With HSE06+D3(BJ), we obtain for Hf4Ni4Bi3Sb in Fmm2 (remark: doubtful: it includes the strain energy of another functional's geometry) an energy of mixing from HfNiBi and HfNiSb in the Pmma structure of -0.952 meV/atom. With SevenNet-l3i5 (machine-learned potential), we obtain for a Ga dopant on a B site in NaBC in No. 187 (1 in 12) a substitution energy of 2.52 eV. With r²SCAN, we obtain for ScZrTiAl(100) in No. 129 (4.2 Å film) a density of states within about 0.2 eV of the Fermi level of 1.389 states/eV per atom. Calculations on a neutral Zr-site vacancy in Zr₂ZnN in No. 194 (32-atom cell, from the pure elements) with rev-vdW-DF2 (remark: doubtful: it includes the strain energy of another functional's geometry) yield a formation energy of 3.56 eV. With r2SCAN+SOC, we obtain for Sc2Hf3ZrZn6 in I4mm (remark: doubtful: it includes the strain energy of another functional's geometry) an energy of mixing from ScZr2Zn3 and ScHf2Zn3 in the P4/mmm structure of -0.053 meV/atom. With AM05, we obtain for Hf5N4 in R-3m a density of states within about 0.4 eV of the Fermi level of 0.422 states/eV per atom. Calculations on a 2D sheet of ZrSSe in No. 31 (3 layers) with r2SCAN+D3(BJ) (remark: doubtful) yield an electron affinity of 5.20 eV. With PBEsol+DMFT, we obtain for ordered Sr₀.₅Ca₀.₅Ni₂F₆ in No. 12 a calculated band gap of 7.16 eV. Calculations on a B dopant on a Si site in ordered ZnGe₀.₅Si₀.₅P₂ in No. 82 (1 in 4) with HSE06 (remark: doubtful: it includes the strain energy of another functional's geometry) yield a substitution energy of 1.73 eV. Calculations on a Ni dopant on a Cu site (4-fold site) in Cu₃InO₆ in No. 12 (1 in 9) with r²SCAN yield a density of states within about 0.4 eV of the Fermi level of 0.262 states/eV per atom, a spin polarisation near the Fermi level of 6.82 %, a net spin moment of the cell of 10.78 μB and a largest spin moment on one atom of 0.914 μB. With r2SCAN+D4+SOC, we obtain for ordered LuSe₀.₇₅S₀.₂₅ in No. 221 (remark: doubtful: it includes the strain energy of another functional's geometry) an energy of mixing from LuS and LuSe in the Fm-3m structure of 20.70 meV/atom. With HSE06, we obtain for ordered Cs₁.₅K₀.₅AgAs in No. 6 a calculated band gap of 1.52 eV. With r²SCAN, we obtain for AgSn₄ in No. 68 a density of states within about 0.4 eV of the Fermi level of 0.440 states/eV per atom, a shear modulus (Hill average) of 11.26 GPa, a Young's modulus (Hill average) of 31.66 GPa, a Poisson's ratio (Hill average) of 0.405, a longitudinal speed of sound in a polycrystal of 3.066 km/s and a transverse speed of sound in a polycrystal of 1.224 km/s. Calculations on Mg₂ZnTe₃(010) in No. 9 (20.1 Å film) with HSE06 yield an ionization potential of 6.19 eV. Calculations on a Cd dopant on a Cu site (next to 4 Au, 4 Cu and 4 Zn) in Au₂Cu₃Zn₃ in No. 47 (1 in 12) with r2SCAN+rVV10 yield a substitution energy of 0.25 eV. With r²SCAN, we obtain for MgIrRhAl(110) in No. 216 (4.3 Å film) a work function of 4.47 eV. With HSE06, we obtain for Ta₅Mo₂(0001) in No. 166 (13.0 Å film) a calculated band gap of 0.00 eV. Calculations on W substituting for Nb in TaNbMo6 in P4/mmm (1 in 4) with vdW-DF-cx yield a density of states within about 0.4 eV of the Fermi level of 0.509 states/eV per atom. Calculations on LaScCu₄ in No. 191 with HSE06 (remark: doubtful: it includes the strain energy of another functional's geometry) yield a formation energy of -0.21 eV/atom. Calculations on Ir₂CuAl₄ in No. 166 with TASK yield a density of states within about 0.4 eV of the Fermi level of 0.227 states/eV per atom. With r²SCAN, we obtain for a neutral W-site vacancy in WCr₄Al in No. 216 (24-atom cell, from the pure elements) a formation energy of 5.00 eV. Calculations on Ni₆Co₅Al in No. 71 with r²SCAN (remark: doubtful: it includes the strain energy of another functional's geometry) yield a formation energy of -0.11 eV/atom. With LDA, we obtain for Zr₄Ag(110) in No. 87 (10.0 Å film) (remark: doubtful: it includes the strain energy of another functional's geometry) a surface energy of 2.46 J/m2. With MACE-MPA-0 (machine-learned potential), we obtain for Ti2NbNi3Cu3Al3 in Imm2 a formation energy of -0.41 eV/atom.